Simulation summary

SnZnTb (P63/mmc, #194) by DFT (r2SCAN) → formation energy -0.70 eV per atom
W2Sr2N5 (C2/m, #12) by hybrid DFT (HSE06) → formation energy -0.73 eV per atom
Ga3Rh4Y (R-3m, #166) by DFT (r2SCAN) → formation energy -0.79 eV per atom
Sn4RhNi (I422, #97) by DFT (r2SCAN) → formation energy -0.20 eV per atom